Computed values

r2SCAN+rVV10 run on pristine (001) facet of m-HfO2, surface O atom (bonded to 2 Hf, and to Ta of the adsorbate; 0.3 Å below the adsorbate-free surface's top heavy atom) beside intact adsorbed TaCl5, surface coverage 0.95 nm⁻² (remark: the surface is metastable, as it has a lower form; at best metastable, as a reacted form is lower) finished: minimum O–Hf bond length = 2.22 Å, distance from O to its farthest bonded Hf neighbor = 2.42 Å, substrate–adsorbate bond distance d(O–Ta) = 1.88 Å